According to DFT (r2SCAN), RaLa2PdO5 (P4/mbm) has an E_f of -2.87 eV per atom.
At the DFT (r2SCAN) level, VFe2Pt6 (Fmmm) shows an E_f of -0.43 eV per atom.
At the DFT (r2SCAN) level, RbScCr2O8 (Pnma) shows an E_f of -2.37 eV per atom.
According to DFT (r2SCAN), V6Cr5Ge (Immm) has an E_f of -0.06 eV per atom.
According to DFT (r2SCAN), Sc2WH6 (Fm-3m) has an E_f of -0.46 eV per atom.
At the DFT (r2SCAN) level, BaZnIn2Ge (Imm2) shows an E_f of -0.41 eV per atom.
At the DFT (r2SCAN) level, Mn2TiGa (P4/mmm) shows an E_f of -0.28 eV per atom.
According to DFT (r2SCAN), MgZr2Rh2 (Immm) has an E_f of -0.65 eV per atom.
At the DFT (r2SCAN) level, Ca3Pd4Ga4 (I-43m) shows an E_f of -0.75 eV per atom.
At the r2SCAN+rVV10 level, Cs2KLuAs2 (Ibam) shows an E_f of -0.92 eV per atom.
At the DFT (r2SCAN) level, DyNiGe3 (Cmmm) shows an E_f of -0.61 eV per atom.
According to DFT (r2SCAN), Y2IrSb (Amm2) has an E_f of -1.02 eV per atom.